Calculated properties

When Rh2NbTa [P4/mmm] is calculated with DFT (r2SCAN), the cell volume per atom is 15.6 Å3/atom.